{"formula": "W(CO)6 adsorbed on Si-terminated t-WSi2(112)", "xc": "rev-vdW-DF2", "d(W_ads–Si_surf), shortest [Å]": 2.72, "d(C_ads–Si_surf), shortest [Å]": 1.85, "d(O_ads–Si_surf), shortest [Å]": 1.73, "max. W-C bond length (adsorbate) [Å]": 2.32, "max. C-O bond length (adsorbate) [Å]": 1.39}